{"formula": "YGaH6", "sg": "R-3m", "case": "on the lattice of YRhH6", "xc": "r2SCAN", "⟨dNN⟩ [Å]": 1.783, "average distance from the Ga site to its 6 nearest neighbors [Å]": 1.693}
{"formula": "Na₂AcLuS₄", "sg": "P2/m, no. 10", "case": "on the lattice of Na2AcLuSe4", "xc": "HSE06", "⟨dNN⟩ [Å]": 2.911, "average distance from the S site to its 6 nearest neighbors [Å]": 3.039}
{"formula": "Ga₄PSb₃", "sg": "P3m1, no. 156", "case": "on the lattice of In4PSb3", "xc": "r2SCAN", "⟨dNN⟩ [Å]": 2.707, "average distance from the Ga site to its 4 nearest neighbors [Å]": 2.772}
{"formula": "NiRh₂Zn₃", "sg": "P4/mmm, no. 123", "case": "on the lattice of NiAu2Zn3", "xc": "r2SCAN", "⟨dNN⟩ [Å]": 2.634, "average distance from the Rh site to its 13 nearest neighbors [Å]": 2.804}
{"formula": "V₃Pb", "sg": "Pm3̄n, no. 223", "case": "on the lattice of V3Pt", "xc": "r2SCAN", "⟨dNN⟩ [Å]": 2.462, "average distance from the Pb site to its 12 nearest neighbors [Å]": 2.674}
{"formula": "Ruddlesden–Popper Sr₃Ti₂O₇", "sg": "I4/mmm, no. 139", "case": "+1.6% biaxial strain in the (001) plane, other dimensions held", "xc": "r2SCAN", "⟨dNN⟩ [Å]": 2.125, "minimum distance from Ti to its nearest neighbors [Å]": 1.944, "largest Ti–ligand distance in the first coordination shell [Å]": 1.985}
{"formula": "MoSi2", "sg": "P4/mmm", "case": "on the lattice of FeSi2", "xc": "r2SCAN", "⟨dNN⟩ [Å]": 2.220, "average distance from the Mo site to its 8 nearest neighbors [Å]": 2.411}
{"formula": "CaNi2As2", "sg": "I4/mmm", "case": "on the lattice of CaRu2As2", "xc": "r2SCAN", "⟨dNN⟩ [Å]": 2.563, "average distance from the Ni site to its 4 nearest neighbors [Å]": 2.382}
{"formula": "CrGe2", "sg": "I4/mmm", "case": "on the lattice of CrSi2", "xc": "r2SCAN", "⟨dNN⟩ [Å]": 2.437, "average distance from the Ge site to its 10 nearest neighbors [Å]": 2.496}
{"formula": "HfRePtSe₆", "sg": "P3m1, no. 156", "case": "on the lattice of HfZrPtSe6", "xc": "r2SCAN+rVV10", "⟨dNN⟩ [Å]": 2.590, "average distance from the Re site to its 6 nearest neighbors [Å]": 2.582}
{"formula": "SrPtSn2Si", "sg": "I4mm", "case": "on the lattice of BaPtSn2Si", "xc": "PBEsol", "⟨dNN⟩ [Å]": 2.707, "average distance from the Sr site to its 17 nearest neighbors [Å]": 3.574}
{"formula": "HfCr₂N", "sg": "P4/nmm, no. 129", "case": "on the lattice of HfV2N", "xc": "r2SCAN", "⟨dNN⟩ [Å]": 2.240, "mean radius of the first coordination shell around the chromium site [Å]": 2.571}
{"formula": "MgZn₃S₄", "sg": "P4̄3m, no. 215", "case": "on the lattice of Zn3CdS4", "xc": "r2SCAN", "⟨dNN⟩ [Å]": 2.377, "average distance from the Mg site to its 4 nearest neighbors [Å]": 2.447}
{"formula": "Ge2BiSbS5", "sg": "Cm", "case": "on the lattice of Ge2BiSbSe5", "xc": "r2SCAN", "⟨dNN⟩ [Å]": 2.421, "mean radius of the first coordination shell around the sulfur site [Å]": 2.900}
{"formula": "TaCuNi", "sg": "P6₃/mmc, no. 194", "case": "on the lattice of TaIrNi", "xc": "r2SCAN", "⟨dNN⟩ [Å]": 2.528, "average distance from the Cu site to its 14 nearest neighbors [Å]": 2.778}
{"formula": "TaTiN2", "sg": "Pmma", "case": "on the lattice of TaMoN2", "xc": "PBEsol", "⟨dNN⟩ [Å]": 2.181, "average distance from the Ti site to its 6 nearest neighbors [Å]": 2.184}